First-principles data

formula & case & theory & remark & result \\
\hline
amorphous indium-gallium oxide (3:1 In:Ga) & O atom (bonded to 3 In; 2.70 Å from the defect) at an O vacancy holding one H (charge +1; as H on metal; the missing O was bonded to 4 In; nearest metals In at 2.1 Å, In at 2.2 Å, In at 2.3 Å, In at 3.0 Å and Ga at 3.3 Å) & HSE06 on r2SCAN geometries & such values missed their lab check; a learned potential made the glass & ¹⁷O NMR quadrupolar coupling parameter C_Q 5.32 MHz \\
amorphous InGaZnO$_{4}$ (a-InGaZnO$_{4}$) & O atom (bonded to 2 In and 2 Zn at 1.96 to 2.49 Å), defect-free, quenched sample 3 & LAK on r2SCAN geometries & such values missed their lab check; a learned potential made the glass & ¹⁷O NMR quadrupolar coupling parameter C_Q 3.67 MHz \\
amorphous phase of In-Ga-Zn-O with 4:1:1 cation stoichiometry & O atom (bonded to 2 In and 1 Ga; 2.62 Å from the defect) at interstitial H (charge -1; as H on metal; nearest metals In at 1.8 Å, In at 2.0 Å, In at 2.4 Å, In at 3.2 Å and In at 3.6 Å) & LAK on r2SCAN geometries & such values missed their lab check; a learned potential made the glass; the structure isn't a minimum in HSE06; usually not the lowest form at this charge; includes a lasting rearrangement of the glass & ¹⁷O NMR quadrupolar coupling parameter C_Q 4.68 MHz \\
amorphous phase of In-Ga-Zn-O with 10:1:1 cation stoichiometry & O atom (bonded to 3 In at 2.08 to 2.17 Å), defect-free, quenched sample 3 & r2SCAN & such values missed their lab check; a learned potential made the glass & ¹⁷O NMR quadrupolar coupling parameter C_Q 3.15 MHz; electric field gradient asymmetry parameter 0.34 \\
amorphous In-Ga-Zn oxide (In:Ga:Zn = 1:1:4) & O atom (neighbours Zn at 1.93 Å (which has 4 O), Zn at 1.95 Å (4 O), Zn at 1.99 Å (4 O), Zn at 2.03 Å (3 O); 2.96 Å from the defect) at an O vacancy (charge 0; the missing O was bonded to 1 In, 1 Ga and 1 Zn; nearest metals In at 1.1 Å, Zn at 1.8 Å, Ga at 2.9 Å, Zn at 3.1 Å and Zn at 3.3 Å) & HSE06 on r2SCAN geometries & such values missed their lab check; a learned potential made the glass & ¹⁷O NMR quadrupolar coupling parameter C_Q 1.47 MHz; electric field gradient asymmetry parameter 0.34 \\
amorphous In-Ga-Zn oxide (In:Ga:Zn = 1:3:2) & O atom (bonded to 2 Ga and 2 Zn at 1.89 to 2.16 Å), defect-free, quenched sample 2 & LAK on r2SCAN geometries & such values missed their lab check; a learned potential made the glass & ¹⁷O NMR quadrupolar coupling parameter C_Q 3.74 MHz \\
amorphous In$_{2}$O$_{3}$ (a-In$_{2}$O$_{3}$) & O atom (of a hydroxyl; neighbours In at 2.09 Å (which has 5 O), In at 2.40 Å (4 O), In at 2.49 Å (6 O); H at 0.982 Å; 0.98 Å from the defect) at interstitial H (charge -1; as a hydroxyl; nearest metals In at 2.7 Å, In at 2.8 Å, In at 2.9 Å, In at 3.0 Å and In at 3.1 Å) & LAK on r2SCAN geometries & such values missed their lab check; a learned potential made the glass; it may ionize in a larger cell; metals trap two of the electrons, and in HSE06 such forms are almost never as stable as charge +1; the sign means little, as η is near 1 & ¹⁷O NMR quadrupolar coupling parameter C_Q -4.95 MHz; electric field gradient asymmetry parameter 0.75 \\
amorphous phase of In-Ga-Zn-O with 3:1:1 cation stoichiometry & O atom (bonded to 1 In, 1 Ga and 1 Zn; 3.30 Å from the defect) at an O vacancy (charge 0; the missing O was bonded to 2 In and 2 Zn; nearest metals In at 1.7 Å, Zn at 2.1 Å, In at 2.2 Å, Zn at 2.6 Å and Ga at 3.2 Å) & r2SCAN & such values missed their lab check; a learned potential made the glass & ¹⁷O NMR quadrupolar coupling parameter C_Q 4.61 MHz; electric field gradient asymmetry parameter 0.75 \\
amorphous gallium-zinc oxide (2:1 Ga:Zn) & O atom (bonded to 2 Ga and 1 Zn; to 2 Ga and 2 Zn without the defect; 2.90 Å from the defect) at interstitial H (charge +1; as a hydroxyl; nearest metals Ga at 2.2 Å, Ga at 2.3 Å, Ga at 2.6 Å, Ga at 2.8 Å and Ga at 3.4 Å) & LAK on r2SCAN geometries & such values missed their lab check; a learned potential made the glass & ¹⁷O NMR quadrupolar coupling parameter C_Q 5.26 MHz \\
amorphous phase of In-Ga-Zn-O with 1:1:2 cation stoichiometry & O atom (bonded to 1 In, 1 Ga and 1 Zn at 1.88 to 2.06 Å), defect-free, quenched sample 5 & HSE06 on r2SCAN geometries & such values missed their lab check; a learned potential made the glass & ¹⁷O NMR quadrupolar coupling parameter C_Q 5.58 MHz \\
amorphous phase of In-Ga-Zn-O with 5:1:6 cation stoichiometry & O atom (bonded to 3 In and 1 Zn; 3.36 Å from the defect) at an O vacancy (charge +2; the missing O was bonded to 1 In and 3 Zn; nearest metals Zn at 2.0 Å, In at 2.3 Å, Zn at 2.4 Å, Zn at 2.5 Å and In at 3.6 Å) & HSE06 on r2SCAN geometries & such values missed their lab check; a learned potential made the glass; the sign means little, as η is near 1 & ¹⁷O NMR quadrupolar coupling parameter C_Q 2.53 MHz \\
amorphous indium-zinc oxide (5:1 In:Zn) & O atom (bonded to 3 In and 1 Zn at 2.01 to 2.27 Å), defect-free, quenched sample 2 & r2SCAN with semicore states & such values missed their lab check; a learned potential made the glass & ¹⁷O NMR quadrupolar coupling parameter C_Q 5.20 MHz \\
amorphous In-Ga-Zn oxide (In:Ga:Zn = 1:3:6) & O atom (bonded to 2 Ga and 2 Zn at 1.83 to 2.47 Å), defect-free, quenched sample 4 & HSE06 on r2SCAN geometries & such values missed their lab check; a learned potential made the glass & ¹⁷O NMR quadrupolar coupling parameter C_Q 3.60 MHz \\
amorphous phase of In-Ga-Zn-O with 2:1:2 cation stoichiometry & O atom (bonded to 4 In; 3.29 Å from the defect) at interstitial H (charge -1; as a hydroxyl; nearest metals Ga at 2.3 Å, In at 2.4 Å, In at 2.6 Å, Zn at 2.7 Å and In at 2.9 Å) & r2SCAN & such values missed their lab check; a learned potential made the glass; metals trap two of the electrons, and in HSE06 such forms are almost never as stable as charge +1 & ¹⁷O NMR quadrupolar coupling parameter C_Q -1.42 MHz; electric field gradient asymmetry parameter 0.23 \\
amorphous indium-zinc oxide (1:3 In:Zn) & O atom (bonded to 4 Zn; 2.92 Å from the defect) at interstitial H (charge -1; as H on metal; nearest metals Zn at 1.7 Å, Zn at 1.7 Å, Zn at 2.5 Å, Zn at 2.7 Å and Zn at 2.8 Å) & HSE06 on r2SCAN geometries & such values missed their lab check; a learned potential made the glass; usually not the lowest form at this charge & ¹⁷O NMR quadrupolar coupling parameter C_Q 3.26 MHz \\
amorphous Ga$_{2}$O$_{3}$ (a-Ga$_{2}$O$_{3}$) & O atom (bonded to 4 Ga; 3.73 Å from the defect) at interstitial H (charge +1; as a hydroxyl; nearest metals Ga at 2.2 Å, Ga at 2.3 Å, Ga at 2.6 Å, Ga at 2.9 Å and Ga at 2.9 Å) & HSE06 on r2SCAN geometries & such values missed their lab check; a learned potential made the glass; includes a lasting rearrangement of the glass; the sign means little, as η is near 1 & ¹⁷O NMR quadrupolar coupling parameter C_Q -1.30 MHz \\
amorphous In-Ga-Zn oxide (In:Ga:Zn = 4:2:3) & O atom (bonded to 2 In and 1 Ga; 3.76 Å from the defect) at an O vacancy holding one H (charge -1; as H on metal; the missing O was bonded to 1 In, 1 Ga and 1 Zn; nearest metals Zn at 1.8 Å, In at 1.8 Å, In at 2.8 Å, In at 2.9 Å and Ga at 3.1 Å) & LAK on r2SCAN geometries & such values missed their lab check; a learned potential made the glass; metals trap two of the electrons, and in HSE06 such forms are almost never as stable as charge +1 & ¹⁷O NMR quadrupolar coupling parameter C_Q 5.77 MHz \\
amorphous phase of In-Ga-Zn-O with 3:1:2 cation stoichiometry & O atom (bonded to 1 In, 1 Ga and 2 Zn at 1.95 to 2.18 Å), defect-free, quenched sample 6 & HSE06 on r2SCAN geometries & such values missed their lab check; a learned potential made the glass & ¹⁷O NMR quadrupolar coupling parameter C_Q 0.85 MHz \\
amorphous gallium-zinc oxide (1:2 Ga:Zn) & O atom (neighbours Ga at 1.85 Å (which has 4 O), Zn at 1.94 Å (4 O), Zn at 2.08 Å (4 O), Zn at 2.24 Å (4 O); 2.65 Å from the defect) at interstitial H (charge -1; as H on metal; nearest metals Zn at 1.6 Å, Zn at 1.7 Å, Zn at 2.9 Å, Ga at 3.0 Å and Zn at 3.2 Å) & r2SCAN & such values missed their lab check; a learned potential made the glass; usually not the lowest form at this charge & ¹⁷O NMR quadrupolar coupling parameter C_Q -2.68 MHz; electric field gradient asymmetry parameter 0.61 \\
amorphous In-Ga-Zn oxide (In:Ga:Zn = 5:1:3) & O atom (bonded to 2 In, 1 Ga and 1 Zn; 2.54 Å from the defect) at interstitial H (charge -1; as H on metal; nearest metals In at 1.8 Å, Ga at 2.0 Å, Ga at 2.6 Å, Zn at 2.8 Å and In at 3.4 Å) & LAK on r2SCAN geometries & such values missed their lab check; a learned potential made the glass; usually not the lowest form at this charge & ¹⁷O NMR quadrupolar coupling parameter C_Q 2.48 MHz \\
amorphous phase of In-Ga-Zn-O with 2:1:1 cation stoichiometry & O atom (bonded to 2 In, 1 Ga and 2 Zn; to 2 In, 1 Ga and 1 Zn without the defect; 1.79 Å from the defect) at an O vacancy (charge +2; the missing O was bonded to 1 In, 1 Ga and 2 Zn; nearest metals Zn at 1.9 Å, Ga at 2.0 Å, In at 2.0 Å, Zn at 2.7 Å and Zn at 3.7 Å) & HSE06 on r2SCAN geometries & such values missed their lab check; a learned potential made the glass; includes a lasting rearrangement of the glass & ¹⁷O NMR quadrupolar coupling parameter C_Q -3.83 MHz \\
amorphous indium-zinc oxide (1:2 In:Zn) & O atom (bonded to 1 In and 3 Zn at 1.91 to 2.18 Å) (the higher in coupling of 2 such), defect-free, quenched sample 1 & LAK on r2SCAN geometries & such values missed their lab check; a learned potential made the glass & ¹⁷O NMR quadrupolar coupling parameter C_Q 3.92 MHz \\
amorphous indium-zinc oxide (1:5 In:Zn) & O atom (bonded to 4 Zn; 3.30 Å from the defect) at interstitial H (charge -1; as a hydroxyl; nearest metals Zn at 2.4 Å, Zn at 2.4 Å, Zn at 2.6 Å, Zn at 2.8 Å and Zn at 2.9 Å) & r2SCAN & such values missed their lab check; a learned potential made the glass; it may ionize in a larger cell; metals trap two of the electrons, and in HSE06 such forms are almost never as stable as charge +1; includes a lasting rearrangement of the glass & ¹⁷O NMR quadrupolar coupling parameter C_Q 1.13 MHz; electric field gradient asymmetry parameter 0.53 \\
amorphous phase of In-Ga-Zn-O with 2:2:1 cation stoichiometry & O atom (bonded to 2 In and 1 Ga; 3.25 Å from the defect) at interstitial H (charge -1; as a hydroxyl; nearest metals Ga at 2.4 Å, In at 2.6 Å, In at 2.7 Å, In at 3.2 Å and In at 3.2 Å) & r2SCAN & such values missed their lab check; a learned potential made the glass; metals trap two of the electrons, and in HSE06 such forms are almost never as stable as charge +1; includes a lasting rearrangement of the glass & ¹⁷O NMR quadrupolar coupling parameter C_Q 3.69 MHz; electric field gradient asymmetry parameter 0.78 \\